DFT results

rev-vdW-DF2//r2SCAN+rVV10 run on TMGa on the bare GaP(110) surface, coverage 0.80 per nm², reacted: split into GaC2H6 (on P) and CH3 (on Ga), 1 Ga-C bond opened (remark: the same calculation in r2SCAN+rVV10 missed its lab check; other products may be lower) finished: reactive chemisorption energy, gas-phase reference (negative = exothermic) = -1.37 eV
ωB97M-V//r2SCAN+rVV10 run on WF6 on the hydroxylated MgO(111) surface (bridging OH, 13.1 per nm²), coverage 1.09 per nm², reacted: split into WOF5 (with O from the surface, unbound) and F (on Mg), 1 W-F bond opened (remark: not checked against measurements; other products may be lower) finished: reactive chemisorption energy, gas-phase reference (negative = exothermic) = -2.27 eV
rev-vdW-DF2//r2SCAN+rVV10 run on hexafluorobutadiene adsorbed on hydroxylated monoclinic HfO2(001), with 7.6 bridging OH per nm², coverage 0.95 per nm², reacted: C4HF6 (with H from the surface, on Hf and O) (remark: not checked against measurements; other products may be lower) finished: reactive chemisorption energy, gas-phase reference (negative = exothermic) = -1.31 eV
rev-vdW-DF2//r2SCAN+rVV10 run on InMe3 adsorbed on InP(100)-(2×2), ending in P dimers with one H each, coverage 0.72 per nm², reacted: split into InC2H6 (on P) and CH3 (on P), 1 In-C bond opened (remark: not checked against measurements; other products may be lower) finished: reactive chemisorption energy, gas-phase reference (negative = exothermic) = -2.01 eV
r2SCAN+rVV10 run on H2O2 on GaN(0001) with the top Ga atoms 75% OH- and 25% H2O-covered, coverage 0.95 per nm², reacted: split into O2H (on Ga) and H (on O), 1 O-H bond opened (remark: not checked against measurements; the slab has an unscreened polarization field; the surface is metastable, as it has a lower form; other products may be lower) finished: reactive chemisorption energy, gas-phase reference (negative = exothermic) = -1.04 eV
rev-vdW-DF2//r2SCAN+rVV10 run on SiH2(NEt2)2 adsorbed on hydroxylated β-Ga2O3(010), with 5.8 terminal OH and 5.8 bridging OH per nm², coverage 0.49 per nm², reacted: split into SiC8H21N2 (on O) and H (on Ga), 1 Si-H bond opened (remark: not checked against measurements; other products may be lower) finished: reactive chemisorption energy, gas-phase reference (negative = exothermic) = -1.19 eV
r2SCAN+rVV10 run on WCl6 on Si(100)(2×1) with a single OH and a single H on each dimer, the OH groups aligned on one side of the row, coverage 0.85 per nm², reacted: WHCl6 (with H from the surface, on Si) (remark: not checked against measurements; the surface is metastable, as it has a lower form; other products may be lower) finished: reactive chemisorption energy, gas-phase reference (negative = exothermic) = -1.28 eV
r2SCAN+rVV10 run on HBr adsorbed on bare tetragonal SrTiO3(001), SrO-ended, coverage 0.83 per nm², reacted: split into Br (on Sr) and H (on O), 1 Br-H bond opened (remark: not checked against measurements; the real surface's reconstruction is left out; other products may be lower) finished: reactive chemisorption energy, gas-phase reference (negative = exothermic) = -2.87 eV